Simulation summary

r²SCAN run on monoclinic Rb₃PbF₆ (P2₁/c) finished: F 2p orbital occupancy per atom = 5.7, VBM-referenced center of mass of the occupied F 2p partial DOS = -3.44 eV
r²SCAN run on rhombohedral Na₄PaU₃S₈ (R3̄m) finished: Pa 6d orbital occupancy per atom = 2.5, Pa 5f orbital occupancy per atom = 1.8, mean energy of the filled protactinium 5f states measured from the Fermi level = -1.24 eV, U 6d orbital occupancy per atom = 2.2, U 5f orbital occupancy per atom = 3.0, mean energy of the filled uranium 5f states measured from the Fermi level = -0.85 eV
r²SCAN run on Ca2MnAs2 (Ibam) finished: Mn 3d orbital occupancy per atom = 5.6, VBM-referenced center of mass of the occupied Mn 3d partial DOS = -2.76 eV, As 4s orbital occupancy per atom = 1.8, VBM-referenced center of mass of the occupied As 4s partial DOS = -10.14 eV, As 4p orbital occupancy per atom = 4.8, VBM-referenced center of mass of the occupied As 4p partial DOS = -1.95 eV
r²SCAN+rVV10 run on C28H14F10N4 (P-1) finished: C 2p orbital occupancy per atom = 2.6, VBM-referenced center of mass of the occupied C 2p partial DOS = -5.38 eV, H 1s orbital occupancy per atom = 0.7, VBM-referenced center of mass of the occupied H 1s partial DOS = -5.89 eV, N 2p orbital occupancy per atom = 3.3, VBM-referenced center of mass of the occupied N 2p partial DOS = -3.68 eV
r²SCAN run on NbVMo3 (Cmcm) finished: Nb 4d orbital occupancy per atom = 4.2, mean energy of the filled niobium 4d states measured from the Fermi level = -2.28 eV, V 3d orbital occupancy per atom = 3.8, mean energy of the filled vanadium 3d states measured from the Fermi level = -1.68 eV, Mo 4d orbital occupancy per atom = 5.2, mean energy of the filled molybdenum 4d states measured from the Fermi level = -2.31 eV
r²SCAN run on NaW2O5(AsO4) (P212121) finished: O 2p orbital occupancy per atom = 4.8, VBM-referenced center of mass of the occupied O 2p partial DOS = -2.47 eV
r²SCAN run on orthorhombic Sc₆MgCu₅ (Cmmm) finished: Sc 3d orbital occupancy per atom = 2.0, mean energy of the filled scandium 3d states measured from the Fermi level = -1.73 eV, Cu 3d orbital occupancy per atom = 9.7, mean energy of the filled copper 3d states measured from the Fermi level = -3.30 eV
r²SCAN run on hexagonal ScV₆Ge₆ (P6/mmm) finished: Ge 4p orbital occupancy per atom = 3.0, mean energy of the filled germanium 4p states measured from the Fermi level = -3.14 eV
r²SCAN run on Pb5MgTi2Nb2O15 (Cm) finished: Pb 6s orbital occupancy per atom = 1.9, VBM-referenced center of mass of the occupied Pb 6s partial DOS = -5.55 eV, Pb 6p orbital occupancy per atom = 0.9, VBM-referenced center of mass of the occupied Pb 6p partial DOS = -3.34 eV, Ti 3d orbital occupancy per atom = 2.0, VBM-referenced center of mass of the occupied Ti 3d partial DOS = -3.42 eV
r²SCAN run on orthorhombic Co₂CuGe₂ (Pmma) finished: Co 3d orbital occupancy per atom = 8.0, mean energy of the filled cobalt 3d states measured from the Fermi level = -2.04 eV, Cu 3d orbital occupancy per atom = 9.7, mean energy of the filled copper 3d states measured from the Fermi level = -3.53 eV, Ge 4s orbital occupancy per atom = 1.5, mean energy of the filled germanium 4s states measured from the Fermi level = -9.49 eV
r²SCAN+U+rVV10 run on rhombohedral Rb₃KVCl₆ (R3̄c) finished: Rb 4p orbital occupancy per atom = 6.0, VBM-referenced center of mass of the occupied Rb 4p partial DOS = -10.51 eV, K 3p orbital occupancy per atom = 6.0, VBM-referenced center of mass of the occupied K 3p partial DOS = -13.24 eV, V 3d orbital occupancy per atom = 3.6, VBM-referenced center of mass of the occupied V 3d partial DOS = -0.78 eV
r²SCAN+rVV10 run on monoclinic (ClO₂)SbF₆ (P2/c) finished: Sb 5s orbital occupancy per atom = 0.6, VBM-referenced center of mass of the occupied Sb 5s partial DOS = -6.48 eV, Sb 5p orbital occupancy per atom = 0.8, VBM-referenced center of mass of the occupied Sb 5p partial DOS = -3.32 eV, Cl 3p orbital occupancy per atom = 2.7, VBM-referenced center of mass of the occupied Cl 3p partial DOS = -6.49 eV